First-principles data

V_O near the GeO$_{2}$/Ge(001) interface (0.6 Å into the amorphous GeO2 from interface 1, total charge 0, reaction: among the atoms of Ge-Ge + NH3, a step that breaks N-H and forms Ge-H) was studied in r²SCAN + transition-state theory with a kT/h prefactor (remark: one path at one site in one model; a more direct path may be much lower; an end point may not be fully relaxed; the path dips below its start; not checked against measurements), where its lg(k$_{f}$/s⁻¹), ZPE-corrected, at 125 °C equals 10.6 and its lg(k$_{f}$/s⁻¹), ZPE-corrected, at 400 °C equals 11.7. V_O near the SiO$_{2}$/Si(001) interface (0.1 Å into the Si from interface 1, total charge 0, reaction: Si-Si + HF → Si-F + H-Si) was studied in r²SCAN+rVV10 + transition-state theory with a kT/h prefactor (remark: one path at one site in one model; not checked against measurements), where its lg(k$_{f}$/s⁻¹), ZPE-corrected, at 125 °C equals -2.9, its lg(k$_{f}$/s⁻¹), ZPE-corrected, at 400 °C equals 3.8, its log10 k$_{r}$ (s⁻¹, ZPE-corrected, T = 125 °C) equals -10.8 and its log10 k$_{r}$ (s⁻¹, ZPE-corrected, T = 400 °C) equals -0.9. vacant O site near the boundary between non-crystalline Hf$_{0.5}$Zr$_{0.5}$O$_{2}$ and non-crystalline SiO$_{2}$ (1.9 Å into the amorphous Hf0.5Zr0.5O2 from interface 1, total charge +1, reaction: H in the O vacancy → the vacancy + H on a nearby anion) was studied in HSE06 + transition-state theory with a kT/h prefactor (remark: one path at one site in one model; not checked against measurements), where its lg(k$_{f}$/s⁻¹), ZPE-corrected, at 125 °C equals -22.0 and its lg(k$_{f}$/s⁻¹), ZPE-corrected, at 400 °C equals -7.5. Within HSE06 + transition-state theory with a kT/h prefactor, a Si dangling bond back-bonded to three C atoms near the SiO$_{2}$/4H-SiC(11$\bar{2}$0) interface (0.8 Å into the 4H-SiC from interface 1, total charge +1, reaction: Si-H + H in a bond of the channel → bare Si + H2) (remark: one path at one site in one model; the bonds that change differ from those named; the H2 is bound to the site; may include a change elsewhere in the stack; this method missed its lab check) is found to have a lg(k$_{f}$/s⁻¹), ZPE-corrected, at 125 °C of 1.2, a lg(k$_{f}$/s⁻¹), ZPE-corrected, at 400 °C of 6.2, a log10 k$_{r}$ (s⁻¹, ZPE-corrected, T = 125 °C) of 2.7 and a log10 k$_{r}$ (s⁻¹, ZPE-corrected, T = 400 °C) of 7.1.